Simulation summary

Crystal & Theory & Energy change of the reaction [kJ/mol] \\
\hline
H3Si-SiH2Cl bond activation by insertion of Al(OH) & CCSD(T) (PySCF, basis: cc-pV(T+d)Z) & -64.74 \\
H3Si-NH2 bond activation by insertion of GeH2 & MP2 (PySCF, basis: jun-cc-pV(Q+d)Z) & -116.06 \\
H3Si-SH bond activation by insertion of SiH(OH) & MP2 (Psi4) & -194.56 \\
H3Si-GeH3 bond activation by insertion of Al(SH) & MP2 (PySCF, basis: jun-cc-pV(Q+d)Z) & -108.35 \\